With PBEsol, we obtain for the point defect Se<sub>P</sub> (site 4 of 4) in Ga3 In2 P4 Sb1 (Cm, no. 8) (substituted fraction x = 1/12) a computed gap between the highest occupied and lowest unoccupied levels of 0.000 eV.
Calculations on Al1 Bi1 Cd2 O6 (R3, no. 146) with r2SCAN0 (remark: doubtful) yield a computed largest spacing between adjacent energy levels near the Fermi level of 3.181 eV.
Calculations on the Al4 Ge1 Pt1(101) surface (P4/mmm, no. 123) (6.9 Å slab) with HISS+SOC (remark: doubtful) yield a work function φ of 3.9 eV.
Calculations on the Mg1 O6 Si2 Sn1(001) surface (C2/c, no. 15) (5.1 Å slab) with HSE06 yield a computed smallest valence-to-conduction band gap at the same k-point of 5.509 eV.